Simulation summary

## α-AlF$_3$(01$\bar{1}$2), five-coordinated site, ligand transfer F* + GaCl3 → Cl* + GaFCl2, which hands Cl to a top Al atom (originally bonded to 5 F), cell area 1.92 nm²
r2SCAN+rVV10 results
remark: the ligand ends on another atom
Cl-Al distance in the product between the atoms that were meant to bond: 3.81 Å